r2SCAN+rVV10 gives InSI (space group Pmmn) an electron mass within layers of 0.37 m_e, an electron density of states mass of 0.77 m_e, an effective density of conduction states at 300 K of 1.7e+19 per cm³, a distance to the next conduction band of 0.39 eV, a hole mass of 0.57 m_e and a hole mass within layers of 0.45 m_e.

r2SCAN predicts that ordered ZrGe₀.₅Si₀.₅ (space group No. 11) has a nearest neighbours (Ge–Si) of 2.52 Å and a nearest neighbours (Zr–Si) of 2.73 Å.

r2SCAN+rVV10 predicts that C₁₀H₁₂Cu₂N₁₀O₂ (space group No. 14) has an elastic constant (C11) of 29.6 GPa, an elastic constant (C12) of 13.8 GPa, an elastic constant (C13) of 17.4 GPa, an elastic constant (C22) of 21.1 GPa, an elastic constant (C23) of 12.5 GPa and an elastic constant (C33) of 37.7 GPa.

r2SCAN+U predicts that Cs₇Np₃O₆Cl₁₂ (space group No. 220) has a net moment of 0.14 μB/atom.

r2SCAN+rVV10 gives PbInPuBr₆ (space group No. 163) a net moment of 0.56 μB/atom.

HSE06 gives (N₂H₅)(H₂PO₄) (space group No. 19) a calculated band gap of 7.47 eV.

r2SCAN gives MgPtGa₅ (space group No. 123) a states at Fermi level with spin-orbit coupling of 0.32 per eV per atom.

HSE06 gives C₂₄H₃₁BN₉Tl (space group No. 160) a calculated band gap of 5.30 eV.

r2SCAN predicts that Ag₃ZnGa (space group No. 12) has a volume of 17.4 Å³/atom.

r2SCAN+U predicts that CoV₂O₆·2H₂O (space group No. 62) has a field gradient Vzz (Co) of 9.16 ×10²¹ V/m², a field gradient's asymmetry (Co) of 0.77, a quadrupole coupling size (Co) of 93.0 MHz, a highest NQR line (Co) of 18.7 MHz, a field gradient Vzz (V) of -4.01 ×10²¹ V/m² and a field gradient's asymmetry (V) of 0.30.

r2SCAN predicts that La₂CuAu₃ (space group No. 25) has a states at the Fermi level per eV per atom of its element (La 5d) of 1.06, a states at the Fermi level per eV per atom of its element (La 4f) of 0.14, a states at the Fermi level per eV per atom of its element (Cu 3d) of 0.068 and a states at the Fermi level per eV per atom of its element (Au 5d) of 0.057.

r2SCAN+rVV10 predicts that C₁₂H₁₆N₃O₂ (space group No. 15) has a volume of 8.5 Å³/atom.

r2SCAN predicts that ScHfPtCu (space group No. 216) has an electrons per atom (filled shells, Cu 3d) of 9.7 and a band centre from the Fermi level (filled shells, Cu 3d) of -3.37 eV.

r2SCAN predicts that HfNbSi₂P₂ (space group No. 99) has a permittivity at 633 nm (ε1) of 14 and a permittivity at 633 nm (ε2) of 13.

r2SCAN+rVV10 predicts that Sr₈PtGa₂ (space group No. 12) has an energy of formation of -0.33 eV/atom.

HSE06 predicts that CaCrO(AsO₄) (space group No. 15) has a calculated band gap of 3.43 eV.